Calculated properties

compound; space group; system; method; remark; result
tetragonal rutile SnO2; -; Pd_Sn center, charge-state-specific ground-state geometry; HSEsol; not checked against measurements; "relaxation volume ΔV_rel of the 0 charge state -4.9 Å^3; biaxial strain coefficient of the formation energy, (001) plane, tensile strain positive, charge state q = 0 84 meV/%; dE_f/dε (uniaxial stress ∥ [100], tensile ε > 0, q = 0) 17 meV/%"
monoclinic ZrO2; P21/c; interstitial Hf, in the lowest form on its migration path; HSE; "a rival form or path lies close; not checked against measurements"; "defect relaxation volume in charge state +2 at EF = E_VBM 15.7 Å^3; relaxation volume at charge +2, Fermi level at the bottom of the conduction band 14.5 Å^3"
GaSb; -; vanadium atom occupying a Ga lattice site, charge-state-specific ground-state geometry; DD-r2SCAN; not checked against measurements; "defect relaxation volume in charge state -1 at EF = E_VBM 4.8 Å^3; relaxation volume at charge -1, Fermi level at the bottom of the conduction band -18.5 Å^3; sensitivity of the defect formation energy to biaxial tensile strain in the (001) plane, charge state -1, electron chemical potential at the VBM -19 meV/%; strain derivative of the defect formation energy for uniaxial stress along [110] (tensile strain positive), charge state -1, EF at the VBM, minimum over defect orientations -23 meV/%; max. dE_f/dε over orientations (uniaxial stress ∥ [110], tensile ε > 0, q = -1, EF = E_VBM) 5 meV/%"
β-Ga2O3; -; Fe_Ga–Hf_Ga complex, charge-state-specific ground-state geometry; HSE; not checked against measurements; "defect relaxation volume in charge state +1 at EF = E_VBM 9.7 Å^3; relaxation volume at charge +1, Fermi level at the bottom of the conduction band 17.1 Å^3"
θ-Al2O3; -; C_O–V_O complex, in the lowest-energy configuration along its migration path; DD-r2SCAN; "a rival form or path lies close; not checked against measurements"; "defect relaxation volume in charge state -2 at EF = E_VBM 8.3 Å^3; relaxation volume at charge -2, Fermi level at the bottom of the conduction band -6.1 Å^3"
AlN; -; Zr_Al–N_i complex, charge-state-specific ground-state geometry; HSE; not checked against measurements; "defect relaxation volume in charge state -2 at EF = E_VBM 17.6 Å^3; relaxation volume at charge -2, Fermi level at the bottom of the conduction band 3.6 Å^3; sensitivity of the defect formation energy to biaxial tensile strain in the (001) plane, charge state -2, electron chemical potential at the VBM -676 meV/%; strain derivative of the defect formation energy for uniaxial stress along [100] (tensile strain positive), charge state -2, EF at the VBM, minimum over defect orientations -266 meV/%; max. dE_f/dε over orientations (uniaxial stress ∥ [100], tensile ε > 0, q = -2, EF = E_VBM) -187 meV/%"
GaAs; -; O_As–Si_As complex, charge-state-specific ground-state geometry; r²SCAN; -; "relaxation volume ΔV_rel of the 0 charge state -16.0 Å^3; lower bound over defect orientations of the formation energy change per unit tensile biaxial strain in the (001) plane, defect charge 0 77 meV/%; biaxial strain coefficient of the defect formation energy ((001) plane, tensile positive), highest value over all orientations, charge state 0 95 meV/%; lowest slope of formation energy vs. tensile strain among defect orientations, uniaxial stress along [110], charge 0 2 meV/%; highest slope of formation energy vs. tensile strain among defect orientations, uniaxial stress along [110], charge 0 77 meV/%"
monoclinic HfO2; -; S_O–Sr_Hf complex, charge-state-specific ground-state geometry; DD-r2SCAN; not checked against measurements; "defect relaxation volume in charge state +2 at EF = E_VBM 17.4 Å^3; relaxation volume at charge +2, Fermi level at the bottom of the conduction band 19.9 Å^3; sensitivity of the defect formation energy to biaxial tensile strain in the (001) plane, charge state +2, electron chemical potential at the VBM -388 meV/%; formation energy change per unit tensile strain under [100] uniaxial stress, q = +2, EF at the valence band maximum -124 meV/%"
C; Fd-3m; B_C–Ge_C complex, charge-state-specific ground-state geometry; r²SCAN; -; "defect relaxation volume in charge state +1 at EF = E_VBM 12.2 Å^3; relaxation volume at charge +1, Fermi level at the bottom of the conduction band 13.0 Å^3; sensitivity of the defect formation energy to biaxial tensile strain in the (001) plane, charge state +1, electron chemical potential at the VBM -611 meV/%; strain derivative of the defect formation energy for uniaxial stress along [110] (tensile strain positive), charge state +1, EF at the VBM, minimum over defect orientations -363 meV/%; max. dE_f/dε over orientations (uniaxial stress ∥ [110], tensile ε > 0, q = +1, EF = E_VBM) -240 meV/%"
quartz (SiO2); P3_221; Mg_Si–Na_i complex, charge-state-specific ground-state geometry; HSE; not checked against measurements; "defect relaxation volume in charge state -1 at EF = E_VBM 34.8 Å^3; relaxation volume at charge -1, Fermi level at the bottom of the conduction band 18.0 Å^3; sensitivity of the defect formation energy to biaxial tensile strain in the (001) plane, charge state -1, electron chemical potential at the VBM -170 meV/%; strain derivative of the defect formation energy for uniaxial stress along [100] (tensile strain positive), charge state -1, EF at the VBM, minimum over defect orientations -129 meV/%; max. dE_f/dε over orientations (uniaxial stress ∥ [100], tensile ε > 0, q = -1, EF = E_VBM) -43 meV/%"
Si2N2O; Cmc2_1; Sc_Si center, charge-state-specific ground-state geometry; DD-r2SCAN; not checked against measurements; "defect relaxation volume in charge state +1 at EF = E_VBM 9.4 Å^3; relaxation volume at charge +1, Fermi level at the bottom of the conduction band 19.5 Å^3"
GaN; -; Be_Ga–Be_Ga complex, charge-state-specific ground-state geometry; r²SCAN; "the pair may not be bound; not checked against measurements"; "defect relaxation volume in charge state -2 at EF = E_VBM -13.2 Å^3; relaxation volume at charge -2, Fermi level at the bottom of the conduction band -24.7 Å^3; sensitivity of the defect formation energy to biaxial tensile strain in the (001) plane, charge state -2, electron chemical potential at the VBM 309 meV/%; strain derivative of the defect formation energy for uniaxial stress along [100] (tensile strain positive), charge state -2, EF at the VBM, minimum over defect orientations 101 meV/%; max. dE_f/dε over orientations (uniaxial stress ∥ [100], tensile ε > 0, q = -2, EF = E_VBM) 106 meV/%"